NaBeP (P4/nmm) by r2SCAN+D4 -> orientationally averaged effective hole mass (harmonic average) 0.386 mₑ
Mg4IrPtSi2 (P-6m2), neutral silicon vacancy defect (next to 3 Pt), relative to the pure elements, supercell of 32 atoms by rSCAN (remark: doubtful: it includes the strain energy of another functional's geometry) -> energy of formation 1.65 eV